DFT results

crystal & symmetry & system & method & remark & γ_surf [J m-2] & experiment \\
\hline
In2NP (11-20) & #156 & film thickness 3.9 Å & PW91 & - & 0.40 & - \\
FeAs2 & Pnnm & (100) surface, 10.5 Å film & SevenNet-l3i5 (machine-learned potential) & - & 1.52 & - \\
palladium nickel silicide (PdNiSi2) & #4 & (100) facet, film thickness 9.0 Å & PBEsol & - & 1.11 & - \\
CSi3 (11-20) & #160 & film thickness 3.4 Å & PET-OMat-S (machine-learned potential) & - & 0.73 & - \\
CoAgAs4 & P21/c & (010) surface, 9.0 Å film & PET-OMat-S (machine-learned potential) & - & 0.47 & - \\
reidite (zirconium orthosilicate) & #88 & (001) facet, film thickness 10.5 Å & PBEsol & - & 1.09 & - \\
pyrite-type CdS2 & Pa-3 & (001) surface, 9.4 Å film & CHGNet 0.3.0+D3(BJ) (machine-learned potential) & - & 0.38 & - \\
CoPtGeSi (010) & #26 & film thickness 18.1 Å & r2SCAN & doubtful: it includes the strain energy of another functional's geometry & 1.89 & - \\
wurtzite cadmium sulphide (11-20) & - & film thickness 4.1 Å & PET-MAD-S 1.6 (machine-learned potential) & - & 0.38 & - \\
TaWMo & Amm2 & (010) surface, 9.0 Å film & vdW-DF-cx & doubtful: it includes the strain energy of another functional's geometry & 3.39 & - \\
B2 RuTi (110) & #221 & film thickness 8.7 Å & r²SCAN+rVV10 & doubtful: it includes the strain energy of another functional's geometry & 3.10 & - \\
ordered Ga0.5Al0.5As (010) & #8 & film thickness 10.1 Å & PBEsol & - & 0.76 & - \\
ordered Zr0.5Ti0.5O2 (100) & #119 & film thickness 9.7 Å & r²SCAN+D3(BJ) & - & 1.05 & - \\
lithium calcium silicate (100) & #121 & film thickness 5.0 Å & PBEsol & - & 1.00 & - \\
Rh-Co compound RhCo & #12 & (001) facet, film thickness 7.9 Å & PBEsol & - & 2.66 & - \\
scandium gold germanide (ScAuGe) & #186 & (10-10) facet, film thickness 3.7 Å & MACE-MPA-0 (machine-learned potential) & - & 1.22 & - \\
Li-Mg compound Li2Mg & #63 & (100) facet, film thickness 4.9 Å & PBEsol & doubtful: it includes the strain energy of another functional's geometry & 0.51 & - \\
B2 nickel monoaluminide (110) & - & film thickness 10.2 Å & SevenNet-l3i5 (machine-learned potential) & - & 1.50 & - \\
silicon carbide (11-20) & #160 & film thickness 4.6 Å & r2SCAN & - & 2.89 & SiC (phase not stated): mean surface energy = 2.8 J/m² (ceramic) \\
alpha-gallium(III) oxide (0001) & - & film thickness 6.8 Å & PBE & - & 0.83 & - \\
Li-Ag-Pb-Bi compound Li4Ag2PbBi & #160 & (11-20) facet, film thickness 7.1 Å & PET-OMAD-S (machine-learned potential) & - & 0.52 & - \\
germania (001) & #141 & film thickness 9.1 Å & rigid-ion Morse (force field) & - & 1.64 & - \\
molybdenum monocarbide (110) & #216 & film thickness 11.5 Å & PET-OMat-S (machine-learned potential) & - & 1.50 & - \\
Mg-Zr compound MgZr3 & #221 & (111) facet, film thickness 5.1 Å & PW91 & doubtful: it includes the strain energy of another functional's geometry & 1.42 & - \\
α-arsenic (11-20) & - & film thickness 13.3 Å & vdW-DF2 & doubtful: it includes the strain energy of another functional's geometry & 0.60 & - \\
Mn-Cu compound Mn4Cu & #166 & (10-11) facet, film thickness 4.2 Å & r2SCAN & doubtful: it includes the strain energy of another functional's geometry & 3.02 & - \\
strontium lanthanum gallate (100) & #107 & film thickness 7.7 Å & PBEsol & - & 1.06 & - \\
wurtzite ZnTe & P63mc & (11-20) surface, 6.4 Å film & Stillinger-Weber (force field) & - & 0.72 & ZnTe (F-43m): surface energy = 0.56 J/m² ((110) face, fracture energy, fracture experiments) \\
TaNbN2 & P-3m1 & (10-10) surface, 5.0 Å film & PBEsol & - & 2.34 & - \\
hcp Cu & P63/mmc & (0001) surface, 6.4 Å film & PET-OMat-S (machine-learned potential) & - & 1.41 & Cu (fcc, Fm-3m): mean surface energy = 1.7 J/m² \\
sodium antimonite (001) & #15 & film thickness 4.4 Å & vdW-DF-cx & doubtful: it includes the strain energy of another functional's geometry & 0.53 & - \\
lithium magnesium hydride (LiMgH3) & #161 & (11-20) facet, film thickness 5.0 Å & PBE & - & 0.57 & - \\